PBE0-D3(BJ)//ωB97X-D3(BJ) run on gas-phase ion-pair formation e⁻ + Cr(acac) → Cr⁺ + acac⁻ + e⁻, acac: acetylacetonato (remark: not checked against measurements) finished: 0 K thermochemical limit for the reaction = 7.69 eV
r2SCAN-D4//ωB97X-D3(BJ) run on electron-induced heterolytic dissociation C5F10O → CF3CFC(O)CF3⁻ + CF3⁺ in the gas phase, parent molecule: perfluoro(3-methyl-2-butanone) (remark: not checked against measurements) finished: 0 K thermochemical limit for the reaction = 8.98 eV
B2GP-PLYP-D3(BJ)//ωB97X-D3(BJ) run on dissociative attachment process e + SiCl3(NiPr2) → Cl + SiCl2(NiPr2)⁻ in the gas phase (remark: not checked against measurements) finished: 0 K thermochemical limit for the reaction = 2.46 eV
B2GP-PLYP-D3(BJ)//ωB97X-D3(BJ) run on the gas-phase dissociative electron attachment e⁻ + NiF(dmap) → NiF + dmap⁻, dmap: 1-dimethylamino-2-propoxo (remark: not checked against measurements) finished: 0 K thermochemical limit for the reaction = 2.50 eV
B2GP-PLYP-D3(BJ)//ωB97X-D3(BJ) run on gas-phase dissociative ionization e⁻ + GaCl3(NMe3) → GaCl2(NMe3) + Cl⁺ + 2 e⁻ (remark: not checked against measurements) finished: 0 K thermochemical limit for the reaction = 17.45 eV
r2SCAN-D4//ωB97X-D3(BJ) run on gas-phase dissociative electron attachment e⁻ + n-C3F7 → CF3CF2CF + F⁻, parent molecule: heptafluoropropyl radical (remark: not checked against measurements) finished: 0 K thermochemical limit for the reaction = 1.87 eV
B2GP-PLYP-D3(BJ)//ωB97X-D3(BJ) run on dissociative electron ionisation of isolated SiCl2(PH3) (products: SiCl2, PH3⁺, 2 e⁻) (remark: not checked against measurements) finished: 0 K thermochemical limit for the reaction = 10.06 eV
PBE0-D3(BJ)//ωB97X-D3(BJ) run on the gas-phase dissociative ionization e⁻ + YHCl2 → YHCl + Cl⁺ + 2 e⁻ (remark: not checked against measurements) finished: 0 K thermochemical limit for the reaction = 18.26 eV